Formula	Space group	Functional	Remark	Bulk/shear modulus ratio	Longitudinal wave velocity [km s⁻¹]	S-wave velocity V_S [km s⁻¹]	Mean acoustic wave velocity [km s⁻¹]	Debye characteristic temperature [K]	Minimum lattice contribution to the thermal conductivity [W m⁻¹ K⁻¹]
SrNi₃As₂	C2/m, monoclinic	r2SCAN meta-GGA	metallic, and in good metals electrons carry most of the heat	2.46	4.22	2.17	2.43	283	0.73
CaLa₃Pt₈	R3m, rhombohedral	r2SCAN meta-GGA	metallic, and in good metals electrons carry most of the heat	2.48	4.08	2.09	2.34	258	0.63
SrScIn	P4/nmm	r2SCAN meta-GGA	metallic, and in good metals electrons carry most of the heat	1.69	3.93	2.26	2.51	234	0.46
Mg14NiCoO16	Pmmm	r2SCAN+U	-	1.32	9.29	5.71	6.30	892	2.6